Computed values

HSE06 run on AsBa2InO6 [Fm-3m] finished: mean electron mass = 0.19 m_e
PET-OMAD-S (machine-learned potential) run on ScHf4 intermetallic [I4/m] finished: energy of formation = 0.05 eV/atom